{"formula": "(10-10) TiNbC surface", "sg": "P3m1", "case": "top layer Nb, then C and, on the other side, top layer Ti, then C", "xc": "r²SCAN", "mean specific surface energy [J m-2]": 2.84, "average tensile surface stress (τ_11 + τ_22)/2 [N/m]": 2.1}
{"formula": "(111) CeFe2Al10 surface", "sg": "Cmcm", "case": "top layer 0.5 Al (out of 2 Al), then Al, Al, Al, Al, 2 Fe, Al, Al, Al, Al, 2 Al and 2 Al and, on the other side, top layer 1.5 Al (out of 2 Al), then 2 Al and CeAl", "xc": "r²SCAN", "mean specific surface energy [J m-2]": 1.58, "average tensile surface stress (τ_11 + τ_22)/2 [N/m]": 1.0}
{"formula": "ErCuGe", "sg": "P63mc", "case": "(0001) surface, ending in Cu over Ge and, on the other side, ending in Er over Ge", "xc": "r²SCAN", "mean specific surface energy [J m-2]": 1.72, "average tensile surface stress (τ_11 + τ_22)/2 [N/m]": 1.3}
{"formula": "(110) CaZnO2 surface", "sg": "Pna21", "case": "top layer ZnO, then ZnO and, on the other side, top layer O, then Zn, O and Ca", "xc": "r²SCAN", "mean specific surface energy [J m-2]": 1.05, "filled surface-state position with respect to the VB maximum [eV]": 0.30, "average tensile surface stress (τ_11 + τ_22)/2 [N/m]": -0.1}
{"formula": "ThCr2Si2-type PrNi2As2", "sg": "I4/mmm", "case": "(001) surface, ending in Pr over As and, on the other side, ending in As over 2 Ni", "xc": "r²SCAN", "mean specific surface energy [J m-2]": 1.12, "average tensile surface stress (τ_11 + τ_22)/2 [N/m]": 0.7}
{"formula": "SrCaF4", "sg": "R-3m", "case": "(0001) surface, ending in F over Ca and, on the other side, ending in F over Sr", "xc": "r²SCAN", "mean specific surface energy [J m-2]": 0.48, "filled surface-state position with respect to the VB maximum [eV]": 0.31, "lowest empty surface level below the bottom of the conduction band [eV]": 0.20, "average tensile surface stress (τ_11 + τ_22)/2 [N/m]": 1.4}
{"formula": "MgCdGe2As4", "sg": "I-4", "case": "(101) surface, ending in half a plane of As over Cd and, on the other side, ending in half a plane of As over Mg", "xc": "r2SCAN+rVV10", "mean specific surface energy [J m-2]": 0.82, "lowest empty surface level below the bottom of the conduction band [eV]": 0.45, "average tensile surface stress (τ_11 + τ_22)/2 [N/m]": 2.1}
{"formula": "Sr2TiMoO6", "sg": "C2/m", "case": "(110) surface, ending in Ti over O and, on the other side, ending in O over SrO", "xc": "r2SCAN+U", "mean specific surface energy [J m-2]": 1.48, "filled surface-state position with respect to the VB maximum [eV]": 0.42, "average tensile surface stress (τ_11 + τ_22)/2 [N/m]": -1.6}
{"formula": "(100) L21 ScCu2Ga surface", "case": "top layer 2 Cu, then ScGa and, on the other side, top layer ScGa, then 2 Cu", "xc": "r²SCAN", "mean specific surface energy [J m-2]": 1.71, "average tensile surface stress (τ_11 + τ_22)/2 [N/m]": 2.7}
{"formula": "(001) SrGa2As2 surface", "sg": "P2/m", "case": "top layer SrGa, then As and, on the other side, top layer Ga, then As and Sr", "xc": "r²SCAN", "mean specific surface energy [J m-2]": 0.49, "average tensile surface stress (τ_11 + τ_22)/2 [N/m]": 0.2}
{"formula": "(001) La6FeCoIn2 surface", "sg": "I4mm", "case": "top layer La2In2, then Fe and, on the other side, top layer La4Co, then Fe", "xc": "r²SCAN", "mean specific surface energy [J m-2]": 0.76, "average tensile surface stress (τ_11 + τ_22)/2 [N/m]": 0.8}
{"formula": "(011) Sc6Pd5Ge surface", "sg": "Immm", "case": "top layer Pd, then Sc, Pd, Sc, Pd, Sc, Pd, Sc and Pd and, on the other side, top layer Sc, then Ge", "xc": "r²SCAN", "mean specific surface energy [J m-2]": 1.53, "average tensile surface stress (τ_11 + τ_22)/2 [N/m]": 0.7}
{"formula": "(110) SrCu9Sn4 surface", "sg": "I4/mcm", "case": "top layer Sr, then Sn and, on the other side, top layer Sn, then Cu", "xc": "r²SCAN", "mean specific surface energy [J m-2]": 1.11, "average tensile surface stress (τ_11 + τ_22)/2 [N/m]": 0.5}
{"formula": "(001) Sr10Bi4O3 surface", "sg": "I4/mmm", "case": "top layer Sr2O, then SrBi and, on the other side, top layer SrBi, then O", "xc": "r2SCAN+rVV10", "mean specific surface energy [J m-2]": 0.27, "average tensile surface stress (τ_11 + τ_22)/2 [N/m]": 1.5}
{"formula": "(10-10) alpha-Ge3N4 surface", "case": "top layer 2 Ge, then N and, on the other side, top layer Ge, then Ge and 2 N", "xc": "r²SCAN", "mean specific surface energy [J m-2]": 2.07, "average tensile surface stress (τ_11 + τ_22)/2 [N/m]": -1.1}
{"formula": "(310) Ba3Ta4O12 surface", "sg": "Im-3m", "case": "top layer O (out of 4 O), then BaTa2O2 and, on the other side, top layer 3 O (out of 4 O), then Ba2Ta2O2", "xc": "r²SCAN", "mean specific surface energy [J m-2]": 1.29, "average tensile surface stress (τ_11 + τ_22)/2 [N/m]": 1.5}
{"formula": "(001) Sc3ZrCu4 surface", "sg": "P4/mmm", "case": "top layer Cu, then Sc, Cu, Sc, Cu and Zr and, on the other side, top layer Sc, then Cu and Zr", "xc": "r²SCAN", "mean specific surface energy [J m-2]": 1.72, "average tensile surface stress (τ_11 + τ_22)/2 [N/m]": 0.9}
{"formula": "SrAl2Ge2", "sg": "P-3m1", "case": "(10-10) surface, ending in AlGe over AlGe and, on the other side, ending in Sr over AlGe", "xc": "r²SCAN", "mean specific surface energy [J m-2]": 1.06, "average tensile surface stress (τ_11 + τ_22)/2 [N/m]": 0.6}
{"formula": "(101) CuIn2AsSe2 surface", "sg": "I-4m2", "case": "top layer As, then In and, on the other side, top layer Cu, then Se", "xc": "r2SCAN+rVV10", "mean specific surface energy [J m-2]": 0.66, "average tensile surface stress (τ_11 + τ_22)/2 [N/m]": 0.3}
{"formula": "(111) MnFe3B4 surface", "sg": "Pmm2", "case": "top layer 2 B, then 2 Fe and, on the other side, top layer 2 B, then MnFe", "xc": "r²SCAN", "mean specific surface energy [J m-2]": 2.23, "average tensile surface stress (τ_11 + τ_22)/2 [N/m]": 4.2}
{"formula": "(110) TbCu4Au surface", "sg": "F-43m", "case": "top layer TbCu2Au, then 2 Cu and, on the other side, top layer 2 Cu, then TbCu2Au", "xc": "r²SCAN", "mean specific surface energy [J m-2]": 1.64, "average tensile surface stress (τ_11 + τ_22)/2 [N/m]": 1.3}
{"formula": "(0001) La2Ni3Ru surface", "sg": "R-3m", "case": "top layer Ru, then La and, on the other side, top layer La, then 3 Ni", "xc": "r²SCAN", "mean specific surface energy [J m-2]": 1.47, "average tensile surface stress (τ_11 + τ_22)/2 [N/m]": 3.8}
{"formula": "(001) orthorhombic Mo2NiB2 surface", "case": "top layer Mo, then Mo and, on the other side, top layer NiB2, then Mo", "xc": "r²SCAN", "mean specific surface energy [J m-2]": 3.65, "average tensile surface stress (τ_11 + τ_22)/2 [N/m]": 3.2}
{"formula": "(110) HgCd3Te4 surface", "sg": "P-43m", "case": "top layer Cd2Te2, then HgCdTe2 and, on the other side, top layer HgCdTe2, then Cd2Te2", "xc": "r2SCAN+rVV10", "mean specific surface energy [J m-2]": 0.34, "average tensile surface stress (τ_11 + τ_22)/2 [N/m]": 0.3}
{"formula": "(20-1) Sc8C2N3 surface", "sg": "C2/m", "case": "top layer Sc4C2N, then Sc4N2 and, on the other side, top layer Sc4N2, then Sc4C2N", "xc": "r²SCAN", "mean specific surface energy [J m-2]": 1.29, "average tensile surface stress (τ_11 + τ_22)/2 [N/m]": 2.1}
{"formula": "(111) TmAl2 surface", "sg": "Fd-3m", "case": "top layer half a plane of Tm, then Al and, on the other side, top layer half a plane of Tm, then 3 Al", "xc": "r²SCAN", "mean specific surface energy [J m-2]": 1.54, "average tensile surface stress (τ_11 + τ_22)/2 [N/m]": 1.6}
{"formula": "La2InGe2", "sg": "P4/mbm", "case": "(210) surface, ending in In over Ge and, on the other side, ending in Ge over Ge and La", "xc": "r²SCAN", "mean specific surface energy [J m-2]": 0.84, "average tensile surface stress (τ_11 + τ_22)/2 [N/m]": 0.7}
{"formula": "(100) Mn2FeAl surface", "sg": "Pmmm", "case": "top layer MnAl, then MnFe and, on the other side, top layer MnFe, then MnAl", "xc": "r²SCAN", "mean specific surface energy [J m-2]": 1.99, "average tensile surface stress (τ_11 + τ_22)/2 [N/m]": 0.6}
{"formula": "(10-11) Co3Ru surface", "sg": "P-6m2", "case": "top layer Co, then Ru and, on the other side, top layer Co, then Co and Ru", "xc": "r²SCAN", "mean specific surface energy [J m-2]": 2.41, "average tensile surface stress (τ_11 + τ_22)/2 [N/m]": 1.1}
{"formula": "Fe2MoAl", "sg": "Fm-3m", "case": "(100) surface, ending in MoAl over 2 Fe and, on the other side, ending in 2 Fe over MoAl", "xc": "r²SCAN", "mean specific surface energy [J m-2]": 2.66, "average tensile surface stress (τ_11 + τ_22)/2 [N/m]": 3.1}
{"formula": "(100) CaMg4Sn2 surface", "sg": "P42/mnm", "case": "top layer Ca, then Mg and, on the other side, top layer Mg, then Mg and Sn", "xc": "r²SCAN", "mean specific surface energy [J m-2]": 0.81, "average tensile surface stress (τ_11 + τ_22)/2 [N/m]": 0.0}
{"formula": "BaPtTeO6", "sg": "P312", "case": "(10-10) surface, ending in BaO2 over Pt and, on the other side, ending in Te over 2 O", "xc": "r²SCAN", "mean specific surface energy [J m-2]": 1.44, "average tensile surface stress (τ_11 + τ_22)/2 [N/m]": 0.4}